Calculated properties

polar orthorhombic (Pca21) ZrO<sub>2</sub> with Al on 6.25% of the cation sites and compensating vacancies on 1.56% of the O sites, (111) thin film, in-plane biaxial strain -1%, one Zr<sub>30</sub>Al<sub>2</sub>O<sub>63</sub> quasirandom supercell, homogeneous ferroelectric switching along the Pbcm path in which O²⁻ penetrates the cation planes | DFT (r2SCAN) (remark: not checked against measurements; the polar phase is strongly distorted) | ferroelectric switching barrier: 134.4 meV per formula unit | energy of the switched state relative to the initial state, with the dopant sites unchanged: 14.6 meV per formula unit | P<sub>s</sub> = ΔP/2 along the c axis: 75.5 μC/cm²
bond cleavage in NH<sub>3</sub>* yielding NH<sub>2</sub>* and H* on the (111) facet of Ir after preadsorption of 1.2 C5H4Et per nm², 1.61 nm² of surface per periodic cell | r2SCAN+rVV10//rev-vdW-DF2 (remark: not checked against measurements) | reaction energy E<sub>rxn</sub>, non-interacting separate adsorbates: 0.36 eV
ZrO2 (P42/nmc), Ge on Zr's site, with the pure elements as reservoirs | rev-vdW-DF2 with HSE06 band edges (remark: not checked against measurements) | formation energy with the Fermi level at midgap: 5.98 eV | preferred defect charge q with the electron chemical potential at mid-gap: 0.00 e
gas-phase dissociative electron attachment e⁻ + ScCl2(NHMe) → ScCl(NHMe)⁻ + Cl | B2GP-PLYP-D3(BJ)//ωB97X-D3(BJ) (remark: not checked against measurements) | thermochemical reaction threshold ΔE(0 K): 4.40 eV
In-Ga-Zn oxide (amorphous, 2:2:1 metal atomic ratio), In atom (bonded to 5 O; 2.74 Å from the defect) at interstitial H (charge -1; as H on metal; nearest metals Ga at 1.6 Å, In at 2.7 Å, Zn at 2.8 Å, In at 3.1 Å and Ga at 3.5 Å) | HSE06 on r2SCAN geometries (remark: such values missed their lab check, which had only other elements; a learned potential made the glass; usually not the lowest form at this charge; includes a lasting rearrangement of the glass) | ¹¹⁵In NMR quadrupolar coupling parameter C_Q: 225 MHz
wurtzite AlN with Ga on 12.5% of the cation sites and Gd on 12.5% of the cation sites, stress-free, one quasi-random Al36Ga6Gd6N48 cell | DFT (PBEsol) (remark: not checked against measurements) | a: 3.209 Å | lattice parameter c: 5.113 Å
the reaction HCN* → CH* + N* on Si-terminated IrSi(011) (axes b < a < c) | rev-vdW-DF2 (remark: a much lower path may exist) | C-N bond length in the transition state (breaking bond): 1.93 Å | magnitude of the TS imaginary frequency with the slab atoms held fixed: 453 cm^-1 | net Bader charge of the adsorbate at the transition state: -1.95 e | ZPVE correction to the forward barrier height: -0.06 eV
gaseous SO2F, name: fluorodioxosulfur | r2SCAN-D4//ωB97X-D3(BJ) (remark: this method's mean absolute error is over its lab check's limit) | electron affinity E(optimized neutral) − E(optimized anion): 3.58 eV
CN on O-precovered Ru(0001) (9.8 O/nm²), 1.02 nm² of surface per periodic cell | RPBE//rev-vdW-DF2 (remark: the same calculation in rev-vdW-DF2 missed its lab check on clean surfaces) | formation energy relative to CH<sub>4</sub>(g), NH<sub>3</sub>(g) and H<sub>2</sub>(g): 3.52 eV | change in E<sub>ads</sub> with respect to the pristine surface (positive = less strongly bound): 1.22 eV
the reactant complex of the gas-phase protolysis Pt(acac)2 + HCl → Pt(acac)Cl + Hacac, singlet; Hacac: acetylacetone (enol), acac: acetylacetonate | PW6B95-D3(BJ)//ωB97X-D3(BJ) (remark: not checked against measurements) | enthalpy relative to the separated reactants at 298 K: -27.9 kJ/mol
the reaction NbCp(CO)4(g) + 2 SiCl4(g) + 29/6 H2(g) → NbSi2(s) + 5/3 CH3CCH(g) + 4 CO(g) + 8 HCl(g) | r2SCAN+rVV10//rev-vdW-DF2 (remark: this method missed its lab check, putting depositions too far uphill) | E<sub>elec</sub>(products) − E<sub>elec</sub>(reactants): 10.99 eV | reaction free energy at 200 °C with each gas at 1 bar: 6.26 eV | reaction free energy at 300 °C with each gas at 1 bar: 5.31 eV | reaction free energy at 400 °C with each gas at 1 bar: 4.38 eV
tetragonal HfSiO<sub>4</sub> (I4<sub>1</sub>/amd), vacancy–vacancy complex (V<sub>O</sub>–V<sub>Si</sub>), charge -2, atom: Hf with 8 O at 1.99 to 2.69 Å, 2.6 Å from the defect | HSE06 ΔSCF on r2SCAN geometries (remark: such values missed their lab check, which had only other elements; the frozen core may make Hf's shifts 10 to 20% too large) | Hf 4f core-level binding energy shift from the defect-free crystal: -1.60 eV
(Ga, W) co-doped anatase TiO<sub>2</sub> (2 Ga_Ti + 1 W_Ti in 16 f.u.), minimum-energy configuration among those examined, no residual stress, sp. gr. P-4m2, anatase parent-cell axes (a ≤ b), monodomain at constant strain and 0 K | DFT (LDA) (remark: the same calculation in r2SCAN+rVV10 missed its lab check) | ⟨ε<sub>s</sub>⟩: 36.4 | static dielectric tensor component ε<sub>aa</sub>: 43.0 | static dielectric constant along b: 43.0 | total (ionic + electronic) dielectric constant in the c direction: 23.2
amorphous In-Ga-O with In:Ga = 2:1, Ga atom (bonded to 4 O; 3.51 Å from the defect) at an O vacancy (charge +2; the missing O was bonded to 3 In and 1 Ga; nearest metals In at 2.1 Å, Ga at 2.1 Å, In at 2.4 Å, In at 2.7 Å and Ga at 3.1 Å) | LAK on r2SCAN geometries (remark: such values missed their lab check; a learned potential made the glass) | ⁷¹Ga C_Q: 23.8 MHz
SbBr3 adsorbed on bare Cu(111), coverage 1.14 per nm², reacted: split into Sb (on Cu) and 3 × Br (on Cu), 3 Br-Sb bonds opened | r2SCAN+rVV10 (remark: this method missed its lab check; other products may be lower) | energy of reactive adsorption from the gas phase, negative for exothermic adsorption: -4.43 eV
Sn located at the Σ7 (321)[-111] symmetrical tilt grain boundary in body-centred cubic Mo, 1 solute atom per 0.93 nm² | RPBE (remark: only its sign in r2SCAN was checked against measurements) | change in Griffith work of interfacial separation per solute atom (Rice-Wang, negative if embrittling), solute kept at the site where cleavage finds it: -1.17 eV